Simulation summary

Nb$_{3}$Cr$_{2}$ (I4/mmm) by GGA-PBEsol -> E$_{form}$ 0.05 eV/atom
SnPt$_{2}$SSe$_{5}$ (P3m1) by rev-vdW-DF2 -> near-Fermi-level density of states (DOS, window half-width ≈ 0.2 eV) 0.160 states/eV per atom
TiTaGe (P4/nmm) by GGA-PBEsol (remark: without LO-TO splitting) -> highest optical phonon frequency at Γ 273 cm⁻¹
ScTiMn$_{2}$ (P4/mmm) by vdW-DF-cx -> magnetization M 0.63 Bohr magnetons per atom
Cd$_{2}$HgS$_{3}$ (Imm2) by r²SCAN -> density ρ 5.612 g/cm^3, average nearest-neighbor distance 2.552 Å, a-axis lattice constant 4.180 Å, b 12.52 Å, unit-cell edge length c 5.897 Å, average distance from the S site to its 4 nearest neighbors 2.556 Å
FeRhPdMn (I-4m2), at 9 GPa by r²SCAN (remark: doubtful: it relaxed to a cell whose proportions differ from the given one's by over 8%) -> magnetization M 0.09 Bohr magnetons per atom
Nb2Co8NiAl (P3m1) by GGA-PBEsol -> magnetization M 0.27 Bohr magnetons per atom
C$_{6}$H$_{2}$Ga$_{2}$Cl$_{2}$O$_{4}$ (P$\bar{1}$), +0.8% axial strain in the [100] direction by rVV10 -> atomic volume 13.1 Å³ per atom
Sn2Hg2SeTe3 (I4/mmm) by r²SCAN -> density ρ 7.901 g/cm^3, average nearest-neighbor distance 3.035 Å, a-axis lattice constant 6.083 Å, unit-cell edge length c 12.50 Å, average distance from the Hg site to its 6 nearest neighbors 3.070 Å
Pt$_{3}$CuNiAl$_{3}$ (I4mm), biaxial ε$_{∥}$ = -1%, (100) plane by r²SCAN -> near-Fermi-level density of states (DOS, window half-width ≈ 0.4 eV) 0.416 states/eV per atom, elastic strain energy 2.203 meV/atom, average of the two in-plane principal stresses (tension taken as positive) -2.548 GPa
In4GaN2As3 (Cm) by GGA-PBEsol -> E$_{form}$ 0.00 eV/atom
Ba$_{2}$ScBiSn$_{2}$O$_{9}$ (Cmmm) by r²SCAN -> density ρ 7.257 g/cm^3, average nearest-neighbor distance 2.191 Å, a-axis lattice constant 5.822 Å, b 17.37 Å, unit-cell edge length c 4.117 Å, average distance from the Sn site to its 6 nearest neighbors 2.049 Å
Y$_{2}$TiNb$_{3}$Ge$_{4}$ (C222) by PET-OMat-S (machine-learned potential) (remark: without LO-TO splitting) -> highest optical phonon frequency at Γ 294 cm⁻¹
Mg$_{2}$HgZnSe$_{3}$S (Cm) by HSE -> atomic volume 25.3 Å³ per atom
PtNi$_{2}$Cu$_{3}$ (Amm2), +3.38% shear, axes [001] and [100] by GGA-PBEsol -> calculated VBM–CBM gap 0.00 eV
AlTe (C2/m) by r²SCAN -> conduction-band effective mass 0.45 m_0
V$_{5}$Ru$_{2}$Fe (I4/mmm), -1% axial strain in the [001] direction by r²SCAN -> near-Fermi-level density of states (DOS, window half-width ≈ 0.2 eV) 0.734 states/eV per atom, elastic strain energy 1.622 meV/atom, uniaxial stress (+ tensile, − compressive) -3.848 GPa
HfZrB$_{4}$ (P6/mmm), biaxial ε$_{∥}$ = -2%, (10$\bar{1}$0) plane by HISS -> atomic volume 9.6 Å³ per atom
TiHf2NbO8 (C222) by r2SCAN+D3(BJ) -> largest local magnetic moment (spin contribution) 0.664 Bohr magnetons
4H-SnS$_{2}$, -1% axial strain in the [11$\bar{2}$0] direction by r²SCAN -> energy at which optical absorption first reaches 10 per micrometre 3.148 eV, 589 nm reflectivity 23.84 %, n(589 nm) 2.908, extinction coefficient k at 589 nm 0.011, n(193 nm) 2.625, extinction coefficient k at 193 nm 2.239; vs expt.: unstrained SnS2 (P-3m1): refractive index = 2.85 (at 589 nm, middle principal value)
LaIr$_{2}$In$_{9}$ (P6/mmm) by GGA-PBEsol -> near-Fermi-level density of states (DOS, window half-width ≈ 0.4 eV) 0.433 states/eV per atom
K$_{2}$Ru$_{4}$As$_{3}$P (Amm2) by WC (remark: doubtful: it includes the strain energy of another functional's geometry) -> E$_{form}$ -0.42 eV/atom
Mo$_{4}$SiC$_{2}$P (P$\bar{6}$m2) by GGA-PBEsol -> atomic volume 12.5 Å³ per atom
Mn$_{2}$Fe$_{3}$Pt$_{2}$Ni$_{3}$ (P4/mmm) by HISS (remark: not the ground state) -> calculated VBM–CBM gap 0.00 eV